SiO<sub>2</sub>/GaN (polar faces), Ga atom (bonded to 2 O at 1.83 to 2.06 Å and 2 N at 1.90 Å; 2.0 Å from the defect's centre; 0.8 Å into the GaN from the interface at the Ga face (0001) of GaN) at an N vacancy (charge +3; 1.3 Å into the GaN from the interface at the Ga face (0001) of GaN) in a stack by PBEsol ΔSCF on HSE06 geometries (remark: atoms' shifts narrowly missed their lab check; one small model of the interface; includes a wider rearrangement of the stack; atoms move off their sites) => final-state (screening) part of the Ga 2p shift (relative to the mean line inside the GaN without the defect) 0.31 eV